DFT results

Q: What does r2SCAN+rVV10 give for Cs$_{2}$AgEuCl$_{6}$ in Fm$\bar{3}$m, no. 225?
A: The local magnetic moment on Ag is -0.14 μ_B, the local magnetic moment on Eu is 6.27 μ_B and the local magnetic moment on Cl is -0.04 μ_B.

Task: estimate the DFT (r2SCAN) result for SrAgBiF6 in P42nm.
Answer: density 5.16 g/cc

Task: estimate the DFT (r2SCAN) result for NbZnGa in P4/nmm, no. 129.
Answer: interband imaginary permittivity ε″ at 3 eV 19 and interband imaginary permittivity ε″ at 5 eV 13

Task: estimate the DFT (r2SCAN) result for La2Pd3Zn in Fmmm.
Answer: resistivity–mean free path product along the worst axis 24.2 ×10⁻¹⁶ Ω m²

Q: What does DFT (r2SCAN) give for Mg$_{5}$Ag$_{6}$Zn in Immm, no. 71?
A: The N_4d(E$_{F}$) of Ag in states/(eV·Ag atom) is 0.024 and the N_3d(E$_{F}$) of Zn in states/(eV·Zn atom) is 0.004.

Q: What does hybrid DFT (HSE06) give for PbNiO3 in R3c?
A: The maximum absolute local magnetic moment on Ni (atomic-sphere integration) is 1.69 μ_B.

Q: What does DFT (r2SCAN) give for BaCu(SeO$_{4}$)$_{2}$ in P$\bar{1}$, no. 2?
A: The ΔE to next VB (same spin) is 0.57 eV.

Q: What does DFT (r2SCAN) give for EuRuCdH$_{6}$ in F$\bar{4}$3m, no. 216?
A: The atomic volume is 10.1 Å³ per atom.

Task: estimate the DFT (r2SCAN) result for CoPtP in F$\bar{4}$3m, no. 216.
Answer: ω$_{p}$ 4.94 eV, RMS Fermi velocity 6.14 ×10⁵ m/s and ρ$_{0}$ × λ 12.8 ×10⁻¹⁶ Ω m²

Q: What does r2SCAN+rVV10 give for CsTlTcCl$_{6}$ in P$\bar{3}$1c, no. 163?
A: The magnitude of the Tc spin magnetic moment with spin-orbit coupling is 2.04 μ_B.

Q: What does r2SCAN+U give for DyMnO3 in P63cm?
A: The paramagnetic Curie temperature θ$_{p}$ with 4f moments omitted is -97 K.

Task: estimate the DFT (r2SCAN) result for HfPdAs in I4/mmm, no. 139.
Answer: number of electrons in occupied 5d states per Hf atom 3.1, centre of gravity of the occupied Hf 5d states with respect to the Fermi energy -3.24 eV, number of electrons in occupied 4d states per Pd atom 9.2, centre of gravity of the occupied Pd 4d states with respect to the Fermi energy -3.51 eV, number of electrons in occupied 4s states per As atom 1.5 and centre of gravity of the occupied As 4s states with respect to the Fermi energy -12.54 eV

Task: estimate the r2SCAN+rVV10 result for FeAlH3 in Cmcm.
Answer: shortest Fe–H bond length 1.53 Å and shortest Al–H bond length 2.11 Å

Q: What does r2SCAN+rVV10 give for Cs2MnP2Se6 in P21/c?
A: The electron effective mass m$_{e}$* at 14° from a is 1.0 m_e, the m$_{e}$*[010] is 3.4 m_e and the electron m* at 14° relative to the a–b plane normal is 9.1 m_e.

Task: estimate the DFT (r2SCAN) result for MgNi$_{5}$P$_{2}$ in Immm, no. 71.
Answer: computed energy gap 0.00 eV

Q: What does r2SCAN+rVV10 give for CdC$_{2}$O$_{4}$·3H$_{2}$O in P$\bar{1}$, no. 2?
A: The shear modulus of elasticity is 12.8 GPa, the Young's modulus of elasticity is 33.9 GPa, the Poisson's ratio is 0.32, the density is 2.83 g/cc, the K is 28.9 GPa and the elastic anisotropy (universal index) is 2.2.